{"formula": "C6H14Cl3N2NaO8", "sg": "P-1", "xc": "r2SCAN+rVV10 shifted to the HSE06 gap", "refractive index at 589 nm (along a)": 1.55, "refractive index at 589 nm (at 33° from c)": 1.77, "refractive index at 589 nm (at 20° from b)": 1.79}
{"formula": "Fe3CoP4", "sg": "Pm, #6", "xc": "r2SCAN", "resistivity times mean free path along worst axis [×10⁻¹⁶ Ω m²]": 44.7, "spin polarisation of current [%]": 2}
{"formula": "Cs2TlVF6", "sg": "R-3m", "xc": "HSE06", "sizes of the largest moments within atomic spheres (V) [μB]": 1.55}
{"formula": "In5Ga2Sn2", "sg": "C2/m, #12", "xc": "r2SCAN", "shear modulus [GPa]": 8.4, "Young's modulus [GPa]": 23.4, "Poisson ratio": 0.40, "density [g/cm³]": 6.72, "hydrostatic bulk modulus [GPa]": 35.0, "universal anisotropy index": 4.0}
{"formula": "MgHg2", "sg": "I4/mmm, #139", "xc": "r2SCAN", "unscreened plasma energy of free electrons [eV]": 6.90, "least unscreened plasma energy over polarisations [eV]": 5.84, "lowest plasmon [eV]": 7.88, "plasmonic quality −ε1/ε2 at 633 nm": 1.0, "sunlight absorbed by an opaque piece [%]": 22, "daylight through a 10 nm film [%]": 15}
{"formula": "CsReCl4", "sg": "Ama2, #40", "xc": "r2SCAN+rVV10", "elastic constant (C11) [GPa]": 26.7, "elastic constant (C12) [GPa]": 13.9, "elastic constant (C13) [GPa]": 11.9, "elastic constant (C22) [GPa]": 26.8, "elastic constant (C23) [GPa]": 11.9, "elastic constant (C33) [GPa]": 31.1}
{"formula": "Ag2InBS4", "sg": "I-4, #82", "xc": "GW (G0W0 from r2SCAN)", "computed least direct gap [eV]": 2.40, "quasiparticle weight at valence top": 0.77, "quasiparticle weight at conduction bottom": 0.80, "computed band gap with spin-orbit coupling [eV]": 2.17, "computed least direct gap with spin-orbit coupling [eV]": 2.39}
{"formula": "Y3Pd12Sn", "sg": "P4/mmm, #123", "xc": "r2SCAN", "electrons per atom (filled shells, Y 4d)": 2.0, "band centre from the Fermi level (filled shells, Y 4d) [eV]": -2.74, "electrons per atom (filled shells, Pd 4d)": 9.4, "band centre from the Fermi level (filled shells, Pd 4d) [eV]": -2.59, "electrons per atom (filled shells, Sn 5s)": 1.4, "band centre from the Fermi level (filled shells, Sn 5s) [eV]": -7.49}
{"formula": "K6HfF12", "sg": "R-3, #148", "xc": "r2SCAN", "computed band gap [eV]": 0.0}
{"formula": "TlSbCl6", "sg": "C2/c, #15", "xc": "r2SCAN+rVV10 shifted to the HSE06 gap", "refractive index at 589 nm (along b)": 2.01, "refractive index at 589 nm (at 39° from c)": 2.03, "refractive index at 589 nm (at 28° from a)": 2.03}
{"formula": "Hf2TiO6", "sg": "P42/mnm, #136", "xc": "r2SCAN", "mean Bader charge (Hf) [e]": 2.74, "mean Bader charge (Ti) [e]": 2.40, "mean Bader charge (O) [e]": -1.31}
{"formula": "ordered CsSn0.5Ge0.5Br3", "sg": "Fm-3m, #225", "xc": "r2SCAN+rVV10", "distance to the next valence band [eV]": 2.65}